Computed values

A Br atom (in Br2HHfO; bonded to Hf, and to Hf of the surface; one of 2 alike) of the adsorbed product of the step O-HfBr3* + H2O → O-HfBr2(OH)* + HBr (earlier: HfBr4 binds at O-H and loses Br as HBr) on hydroxylated monoclinic HfO2 (-111) facet with 2.3 terminal OH and 2.3 μ-OH groups per nm² (θ = 0.76 nm⁻²) was studied in PBEsol ΔSCF on r2SCAN+rVV10 geometries (remark: not checked against measurements; the product may have lower forms), where its chemical shift ΔEb of the bromine 3d5/2 binding energy relative to bromine bonded to hafnium in HfBr4 vapour equals -2.25 eV.

Within PBE0-D3(BJ)//ωB97X-D3(BJ), the gas-phase ion-pair formation e⁻ + RuCl(CO)4 → RuCl(CO)3⁻ + CO⁺ + e⁻ (remark: not checked against measurements) is found to have a thermochemical threshold at 0 K of 12.34 eV.